Zn₂SSe (space group P4/nmm) by DFT-PBEsol → V/N 17.1 A^3/atom
Au3Ag3Sn2 (space group Amm2) by DFT-PBE → V/N 19.6 A^3/atom
Ta₄Nb₄As₃P₅ (space group Pm) by DFT-PBE → V/N 16.6 A^3/atom
Ga₃Sb₂As (space group P3m1), (0001) biaxial strain, ε = -0.75% by DFT-PBEsol → V/N 26.4 A^3/atom
TiSiO4 (space group P63mc), +0.5% biaxial strain in the (0001) plane by DFT-PBEsol → V/N 20.9 A^3/atom
GeBiSbTe₄ (space group R3m) by DFT (LDA) → V/N 30.5 A^3/atom
Ca2SnTiO6 (space group P4/mmm) by DFT-PBEsol → V/N 12.2 A^3/atom
YInBN₃ (space group I4mm) by PET-OMat-S (machine-learned potential) → V/N 13.2 A^3/atom